At the r2SCAN level, a dilute Mn dopant in FeAl (P4/mmm, No. 123) (remark: it replaces Fe) shows a heat of solution at saturation of 0.24 eV, a change of volume of 1.9 Å³ per solute atom and a solute moment of 2.8 μB.
At the r2SCAN level, a dilute Ir solute in Cu3Sn (P63/mmc) (remark: it replaces Cu) shows a heat of solution at saturation of 0.81 eV and a change of volume of 2.6 Å³ per solute atom.
According to r2SCAN, a dilute Ru solute in Y3Ag2Al7 (R-3m) (remark: it replaces Al) has a heat of solution at saturation of 0.60 eV and a change of volume of -4.4 Å³ per solute atom.
At the r2SCAN level, a dilute Hf dopant in CoRu7 (P-6m2, No. 187) (remark: it replaces Ru) shows a heat of solution at saturation of 0.76 eV and a change of volume of 6.4 Å³ per solute atom.
At the r2SCAN level, dilute nitrogen on the sulfur site in Nb3VS6 (P6_322, No. 182) shows a heat of solution at saturation of 1.18 eV and a change of volume of -6.6 Å³ per solute atom.
According to r2SCAN, a dilute Mn solute in FePd2 (I4/mmm) (remark: it replaces Fe) has a heat of solution at saturation of 0.30 eV, a change of volume of 2.7 Å³ per solute atom and a solute moment of 4.0 μB.
At the r2SCAN level, a dilute Ge dopant in famatinite-type Cu3AsSe4 (remark: it replaces As) shows a heat of solution at saturation of -0.08 eV and a change of volume of -3.7 Å³ per solute atom.
According to r2SCAN, dilute titanium on the yttrium site in YB6 (Pm-3m, No. 221) has a heat of solution at saturation of 2.98 eV, a change of volume of 1.7 Å³ per solute atom and a solute moment of 1.1 μB.